Compound	Symmetry	Functional	Remark	Bulk over shear modulus	Longitudinal sound speed [km/s]	Transverse sound speed [km/s]	Mean sound speed [km/s]	Debye temperature [K]	Minimum lattice thermal conductivity [W/(m K)]
Rb2Cu(SO4)2·6H2O	P21/c	r2SCAN	-	2.66	3.94	1.97	2.21	297	0.89
KZnBr3·2H2O	P21/c	r2SCAN	-	2.19	2.70	1.44	1.61	181	0.44
La6GeAs2Se3	C2/m	r²SCAN+rVV10	metallic, and in good metals electrons carry most of the heat	1.72	4.52	2.58	2.87	278	0.57
Hf2Pd2Ag	P4/mbm	r2SCAN	metallic, and in good metals electrons carry most of the heat	3.05	4.13	1.97	2.22	250	0.65
CuRuO$_{3}$	Im-3	r2SCAN	metallic, and in good metals electrons carry most of the heat	2.68	7.18	3.58	4.02	555	1.7
ErV$_{6}$Sn$_{6}$	P6/mmm	r2SCAN	metallic, and in good metals electrons carry most of the heat	1.47	5.47	3.26	3.61	408	0.96
SrYNi$_{2}$P$_{2}$	P6$_{3}$/mmc	r2SCAN	metallic, and in good metals electrons carry most of the heat	1.89	5.75	3.21	3.57	403	0.97
Mg$_{3}$Au$_{8}$	C2/m	r2SCAN	metallic, and in good metals electrons carry most of the heat	3.57	3.43	1.55	1.75	201	0.54